Q: What does HISS give for an O vacancy with added S near the interface of amorphous Al2O3 on amorphous InGaZnO4 (2.4 Å into the amorphous InGaZnO4 from interface 1) (remark: one site in one model; includes a wider rearrangement of the stack; the same calculation in HSE06 missed its lab check)?
A: The (+4/0) charge transition level above the VBM of amorphous InGaZnO$_4$ is 2.28 eV and the (+2/0) charge transition level above the VBM of amorphous InGaZnO$_4$ is 2.26 eV.

Q: What does HISS give for near-interface oxygen vacancy in a-SiO$_2$/a-InGaZnO$_4$, structural model 2 (1.7 Å from interface 1 on the amorphous SiO$_2$ side) (remark: one site in one model; includes a wider rearrangement of the stack; the same calculation in HSE06 missed its lab check)?
A: The (+2/0) charge transition level above the VBM of amorphous InGaZnO$_4$ is 2.87 eV.